{"compound": "In2GaBAs4", "space_group": "I-42m", "method": "r²SCAN", "E_f [eV atom⁻¹]": -0.19}